DFT results

r2SCAN meta-GGA run on GaInO2P2Zn2 (space group Pm, No. 6), superlattice with a 1 + 1 repeat finished: mean distance from In to its 2 nearest neighbours = 2.173 Å, mean distance from Ga to its 2 nearest neighbours = 2.124 Å